| Formula | Symmetry | Case | Theory | Remark | Result | experiment |
|---|---|---|---|---|---|---|
| Ba2O6PSb | Fm-3m | - | PBEsol | - | K_0 153 GPa | - |
| BaLaAu2Sn2 | P-3m1 | +1.5% uniaxial strain along [0001] | SevenNet-0 (machine-learned potential) | - | average volume per atom 29.6 A^3/atom | - |
| double perovskite Ba2MgWO6 | Fm-3m | - | PBEsol | without LO-TO splitting | maximum zone-center phonon frequency (no LO-TO splitting) 807 cm⁻¹ | highest zone-centre phonon 817 cm⁻¹ (ordered perovskite, nu1 mode of WO6 octahedron, Raman) |
| AlRh3Sr2 | R-3m | - | PET-OMat-S (machine-learned potential) | - | K_0 89 GPa | - |
| Cd7HgSe8 | P3m1 | - | PET-MAD-S 1.6 (machine-learned potential) | - | E_form -0.70 eV per atom | - |
| HgSe2TeZn2 | Cm | +0.75% shear deformation between [100] and [010] | SOGGA | without LO-TO splitting | maximum zone-center phonon frequency (no LO-TO splitting) 212 cm⁻¹ | - |
| Al5AsSb4 | I-4 | at 1.5 GPa | r2SCAN | - | theoretical direct band gap 1.926 eV | - |
| Na2CdI4 | Cmmm | - | PBEsol+D3(BJ) | - | theoretical direct band gap 2.333 eV | - |
| LaPt2TiZn | I-4m2 | - | r²SCAN+rVV10 | - | E_form -0.91 eV per atom | - |
| Al2Li2SeTe3 | C2 | - | PBEsol | - | static dielectric constant 8.3 | - |
| Cl6CsLi2Rh | R-3 | - | vdW-DF3-opt2 | - | average volume per atom 26.6 A^3/atom | - |
| BaO6Ru2 | P-31m | - | LAK | - | E_form -1.71 eV per atom | - |